Computed values

near-interfacial H_i defect in a heterostructure of a-Al2O3 on bixbyite In2O3(001), interface 2, 2.6 Å deep in bixbyite In2O3, binds 1 O when in charge state +1 and 1 In when in charge state -1 by r2SCAN (remark: one site in one model; one charge is only metastable; the same calculation in HSE06 missed its lab check) => +1/0 transition level above the VBM of bixbyite In2O3 4.51 eV, +1/-1 transition level above the VBM of bixbyite In2O3 3.02 eV